DD-r²SCAN run on alpha-Al2O3, Nb substitutional on Al, net spin 2 μB at charge 0 and 3 μB at charge -1 (remark: such barriers missed their lab check, and real ones can be far lower) finished: classical electron capture barrier at charge 0 from the configuration coordinate diagram = 0.79 eV, Marcus barrier height for electron trapping at the defect with charge 0 = 0.73 eV
HSE06 run on wurtzite GaN [P63mc], Cd on Ga's site next to a vacancy of Ga, net spin 2 μB at charge 0 and 3 μB at charge -1, in a metastable form at charge 0 (remark: the same atoms are lower as another defect; may be a broken-symmetry spin state; the spin is unsure; the carrier's state changes on the way, so the curve is extrapolated; the carrier changes its orbital on the way; from an extrapolated curve; such barriers missed their lab check, and real ones can be far lower) finished: classical electron capture barrier at charge 0 from the configuration coordinate diagram = 2.13 eV
r2SCAN run on cubic GaAs, N interstitial defect, net spin 1 μB at charge 0 and 0 μB at charge -1 (remark: from an extrapolated curve; such barriers missed their lab check, and real ones can be far lower) finished: classical thermal barrier for hole capture from the 1D configuration-coordinate model, starting charge state -1 = 0.20 eV
r2SCAN run on CuAu-I ordered InGaAs2 [P-4m2], Ru on Ga's site, net spin 0 μB at charge +1 and 1 μB at charge 0 (remark: one charge would lose its carrier to a band; such barriers missed their lab check, and real ones can be far lower) finished: classical electron capture barrier at charge +1 from the configuration coordinate diagram = 0.08 eV, Marcus barrier height for electron trapping at the defect with charge +1 = 0.08 eV, classical thermal barrier for hole capture from the 1D configuration-coordinate model, starting charge state 0 = 0.09 eV, Marcus-theory energy barrier to hole capture, initial charge 0 = 0.09 eV
HISS run on rhombohedral AlLaO3, N substitutional on O, net spin 1 μB at charge 0 and 0 μB at charge -1 (remark: from an extrapolated curve; such barriers missed their lab check, and real ones can be far lower) finished: classical thermal barrier for hole capture from the 1D configuration-coordinate model, starting charge state -1 = 0.57 eV
HISS run on α-quartz SiO2 [P3221], S on O's site next to Zr on Si's site, net spin 1 μB at charge +3 and 0 μB at charge +2, in a metastable form at charge +3 (remark: it has rearranged away from the named sites; an unsure charge correction; such barriers missed their lab check, and real ones can be far lower) finished: classical thermal barrier for hole capture from the 1D configuration-coordinate model, starting charge state +2 = 0.12 eV, Marcus-theory energy barrier to hole capture, initial charge +2 = 0.13 eV
DD-r²SCAN run on w-AlN, Al antisite on the N site, net spin 3 μB at charge +1 and 2 μB at charge 0 (remark: the carrier changes its orbital on the way; from an extrapolated curve; such barriers missed their lab check, and real ones can be far lower) finished: classical electron capture barrier at charge +1 from the configuration coordinate diagram = 1.14 eV
r2SCAN run on hexagonal La2O3, Cr substitutional on La, net spin 1 μB at charge +4 and 0 μB at charge +3 (remark: one charge would lose its carrier to a band; the host also self-traps holes; from an extrapolated curve; such barriers missed their lab check, and real ones can be far lower) finished: classical thermal barrier for hole capture from the 1D configuration-coordinate model, starting charge state +3 = 0.35 eV, Marcus-theory energy barrier to hole capture, initial charge +3 = 0.36 eV